{"compound": "Sc2Ti5O13", "space_group": "Cmcm", "method": "r²SCAN", "bulk elastic modulus [GPa]": 183}
{"compound": "magnesium tantalum fluoride (MgTaF₇)", "space_group": "Imma, No. 74", "method": "r2SCAN+rVV10", "bulk elastic modulus [GPa]": 24}